formula  space group  method  theoretical maximum gap around the Fermi energy [eV]  theoretical HOMO-LUMO gap [eV]  largest local magnetic moment (spin contribution) [μ_B]
MnB2GeO6  R-3  HSE  4.888  4.888  4.626